DFT results

CaNi4Si6 (I-42m, No. 121) by r2SCAN meta-GGA -> Ca 3d contribution to N(E_F) in states per eV per Ca atom 0.25, Ni 3d contribution to N(E_F) in states per eV per Ni atom 0.28, Si 3p contribution to N(E_F) in states per eV per Si atom 0.26
LiSiSe2 (P-1, No. 2) by r2SCAN meta-GGA -> cell volume per atom 22.7 Å3/atom
cesium molybdenyl iodate (Pna21, No. 33) by HSE06 hybrid DFT -> calculated min. direct gap 3.79 eV, calculated band gap with SOC 3.79 eV, calculated direct gap E_g,dir with spin-orbit coupling included 3.79 eV; vs experiment: band gap 3.1 eV (approximate)
Ca3Pd2Ag (Cmmm, No. 65) by r2SCAN meta-GGA -> cell volume per atom 22.6 Å3/atom
Er3FeSi3 (C2/m) by r2SCAN meta-GGA (remark: metallic, and in good metals electrons carry most of the heat) -> B/G 1.37, longitudinal acoustic velocity 4.96 km/s, transverse sound velocity 3.01 km/s, mean sound speed 3.33 km/s, Debye temp. 370 K, theoretical minimum κ_L 0.85 W/m·K
HfNbFe2 (P4/mmm, No. 123) by r2SCAN meta-GGA -> ε_2^inter(3 eV) 20, ε_2^inter(5 eV) 12
Ba4PtZn3 (Pmm2, No. 25) by r2SCAN meta-GGA -> cell volume per atom 34.0 Å3/atom
Pb3O2(TeO3) (Cmc21, No. 36) by r2SCAN+rVV10 -> m_dh* 4.1 m₀, valence band effective density of states N_v at 300 K 2.1e+20 cm⁻³, E(VB) − E(VB−1) 0.22 eV